First-principles data

Crystal, Space group, Case, Functional, Remark, Result
D1a WNi4, -, "(110) top surface, current along [001], single crystal with fully diffuse surfaces", r²SCAN + a Boltzmann size-effect model, not checked against measurements; its bulk resistivity comes from a calculation that missed its lab check, "line resistivity at 295 K (5 nm CD, aspect ratio 1) 33.4 μΩ·cm; line resistivity at 295 K (10 nm CD, aspect ratio 1) 25.6 μΩ·cm; line resistivity at 295 K (20 nm CD, aspect ratio 1) 21.7 μΩ·cm"
LiRh3, "Imm2, #44", "averaged over orientations, single crystal with fully diffuse surfaces", r²SCAN + a Boltzmann size-effect model, not checked against measurements; its bulk resistivity comes from a calculation that missed its lab check, "line resistivity at 295 K (5 nm CD, aspect ratio 1) 27.9 μΩ·cm; line resistivity at 295 K (10 nm CD, aspect ratio 1) 20.1 μΩ·cm; line resistivity at 295 K (20 nm CD, aspect ratio 1) 16.2 μΩ·cm; line resistivity at 295 K (50 nm CD, aspect ratio 1) 14.0 μΩ·cm"
Nb3B4, "Immm, #71", "(001) top surface, current along [100], single crystal with fully diffuse surfaces", r²SCAN + a Boltzmann size-effect model, not checked against measurements; its bulk resistivity comes from a calculation that missed its lab check, "line resistivity at 295 K (5 nm CD, aspect ratio 1) 25.0 μΩ·cm; line resistivity at 295 K (10 nm CD, aspect ratio 1) 16.1 μΩ·cm; line resistivity at 295 K (20 nm CD, aspect ratio 1) 11.8 μΩ·cm"
MoCo2B4, "Immm, #71", "(110) top surface, current along [1-10], single crystal with fully diffuse surfaces", r²SCAN + a Boltzmann size-effect model, not checked against measurements; its bulk resistivity comes from a calculation that missed its lab check, "line resistivity at 295 K (5 nm CD, aspect ratio 1) 34.8 μΩ·cm; line resistivity at 295 K (10 nm CD, aspect ratio 1) 22.1 μΩ·cm; line resistivity at 295 K (20 nm CD, aspect ratio 1) 15.7 μΩ·cm"